DFT results

| formula | system | functional | remark | quadrupole coupling C_Q of ¹⁷O [MHz] |
|---|---|---|---|---|
| amorphous In-Ga oxide (In:Ga = 2:1) | O atom (bonded to 2 In and 1 Ga; to 3 In and 1 Ga without the defect; 4.00 Å from the defect) at interstitial H (charge -1; as a hydroxyl; nearest metals In at 2.6 Å, In at 2.6 Å, Ga at 2.8 Å, Ga at 2.9 Å and In at 2.9 Å) | LAK on r²SCAN geometries | such values missed their lab check; a learned potential made the glass; it may ionize in a larger cell; metals trap two of the electrons, and in HSE06 such forms are almost never as stable as charge +1; includes a lasting rearrangement of the glass | 4.69 |
| Ga$_2$O$_3$ in the amorphous state | O atom (bonded to 3 Ga; to 4 Ga without the defect; 2.61 Å from the defect) at interstitial H (charge -1; as H on metal; nearest metals Ga at 1.5 Å, Ga at 2.5 Å, Ga at 2.8 Å, Ga at 3.0 Å and Ga at 3.2 Å) | LAK on r²SCAN geometries | such values missed their lab check; a learned potential made the glass; usually not the lowest form at this charge; includes a lasting rearrangement of the glass | 4.95 |
| amorphous phase of In-Ga-Zn-O with 1:2:1 cation stoichiometry | O atom (bonded to 2 In and 1 Ga; to 1 In, 1 Ga and 1 Zn without the defect; 2.75 Å from the defect) at an O vacancy (charge +2; the missing O was bonded to 1 In and 2 Zn; nearest metals Zn at 2.0 Å, In at 2.0 Å, Zn at 2.1 Å, Ga at 3.5 Å and In at 3.7 Å) | LAK on r²SCAN geometries | such values missed their lab check; a learned potential made the glass; includes a lasting rearrangement of the glass | 4.25 |
| amorphous In-Ga-Zn oxide (In:Ga:Zn = 1:1:4) | O atom (bonded to 2 In and 2 Zn; 3.09 Å from the defect) at interstitial H (charge -1; as H on metal; nearest metals Zn at 1.6 Å, Zn at 1.7 Å, In at 2.9 Å, In at 2.9 Å and Zn at 3.0 Å) | LAK on r²SCAN geometries | such values missed their lab check; a learned potential made the glass; usually not the lowest form at this charge | -2.46 |